KRbCdSnCl$_6$ (space group No. 146) by PBEsol (remark: doubtful: the cell and its end members may not have kept one structure) → enthalpy of mixing ΔH$_{mix}$ from the R$\bar{3}$ end members Rb$_2$CdSnCl$_6$ and K$_2$CdSnCl$_6$ 0.894 meV per atom